First-principles data

A neutral Ir-on-Pt antisite (site 2 of 3) in IrPt3Ge4 (Pm) (32-atom cell, from the pure elements) was studied in LDA (remark: doubtful: it includes the strain energy of another functional's geometry), where its defect formation enthalpy ΔHf equals 0.3 eV.
Within LDA, Hf2TaTiV4Ge4 (Amm2, #38) (remark: doubtful: the average over energy may be far from the value at the Fermi level itself, and can even change the other way) is found to have a density of states N(E) averaged over approximately EF ± 0.4 eV of 0.510 states/eV per atom.
A neutral Lu vacancy in Lu2TiO5 (C2/c) (32-atom cell) was studied in TM, where its theoretical widest gap in the density of states around EF equals 2.040 eV and its theoretical energy separation between the highest filled and lowest empty states equals 0.405 eV.
Within HSE06, a MgSnF6(11-20) slab (R-3, #148) (13.3 Å thick film) is found to have a mean NN distance of 1.952 angstrom, a distance between the top and bottom atomic planes of the slab of 13.19 angstrom and a separation of the closest pair of atoms of 1.891 angstrom.